Simulation summary

r2SCAN run on manganese platinum antimonide Mn2PtSb6 (space group P-31m, No. 162) finished: formation energy = -0.14 eV per atom
r2SCAN run on La-Y-Pd-Ag compound LaYPdAg (space group F-43m, No. 216) finished: formation energy = -0.52 eV per atom
r2SCAN run on Rh-Ir-Pt compound Rh5Ir2Pt (space group I4/mmm, No. 139) finished: formation energy = -0.04 eV per atom
r2SCAN run on strontium platinum silicide Sr3Pt3Si (space group C2/m, No. 12) finished: formation energy = -0.93 eV per atom
r2SCAN run on Y4SiN3 (space group P63/mmc, No. 194) finished: formation energy = -1.58 eV per atom
r²SCAN+rVV10 run on C36H16N4O2 (space group P-1, No. 2) finished: formation energy = -0.03 eV per atom
r2SCAN run on Zr-V-Mo compound ZrVMo14 (space group Cmmm, No. 65) finished: formation energy = -0.02 eV per atom
r²SCAN+rVV10 run on lead uranium selenide PbU2Se5 (space group P21/c, No. 14) finished: formation energy = -1.31 eV per atom
r2SCAN run on titanium selenide Ti20Se19 (space group P1, No. 1) finished: formation energy = -1.19 eV per atom
r2SCAN run on dysprosium platinum germanide DyPtGe2 (space group Immm, No. 71) finished: formation energy = -0.94 eV per atom
r2SCAN run on gadolinium cobalt hydride GdCoH6 (space group R-3m, No. 166) finished: formation energy = -0.40 eV per atom
r2SCAN run on hafnium indium carbide Hf4InC3 (space group P63/mmc, No. 194) finished: formation energy = -0.97 eV per atom
r2SCAN run on LiO8 (space group R-3m, No. 166) finished: formation energy = -0.31 eV per atom
r2SCAN run on Zr-Pd-Cu-Al compound ZrPdCuAl (space group P63mc, No. 186) finished: formation energy = -0.61 eV per atom
r²SCAN+U run on calcium cobalt oxide Ca3Co4O9 (space group P1, No. 1) finished: formation energy = -1.94 eV per atom
r2SCAN run on Ca6AgIn (space group I4/mmm) finished: formation energy = -0.21 eV per atom
r2SCAN run on bismuth aluminum oxide Bi5Al2O12 (space group C2/m, No. 12) finished: formation energy = -1.67 eV per atom
r2SCAN run on vanadium gold gallium carbide V4AuGaC2 (space group P-6m2, No. 187) finished: formation energy = -0.52 eV per atom
r²SCAN+U run on Li2FeP2O8 (space group P-1, No. 2) finished: formation energy = -2.26 eV per atom
r²SCAN+rVV10 run on rubidium lead cerium sulfide Rb3Pb2CeS6 (space group C2/m, No. 12) finished: formation energy = -1.30 eV per atom
r2SCAN run on Y-Sc-Pt compound YSc4Pt5 (space group P4/mmm, No. 123) finished: formation energy = -1.30 eV per atom
r2SCAN run on Mn-Zn compound MnZn5 (space group Amm2, No. 38) finished: formation energy = -0.03 eV per atom
r²SCAN+rVV10 run on CaBaPCl (space group R3m, No. 160) finished: formation energy = -1.94 eV per atom
r2SCAN run on Ba-Au-Zn compound Ba2Au2Zn15 (space group R-3m, No. 166) finished: formation energy = -0.21 eV per atom